Calculated properties

antiparallel bilayer of WSe2 in AbA AcA stacking, sites lettered from the bottom, anions in capitals by DFT-LDA (remark: not checked against measurements) => energy relative to AbA BaB stacking 73.96 meV per unit cell, interlayer spacing between the facing atomic planes 3.763 Å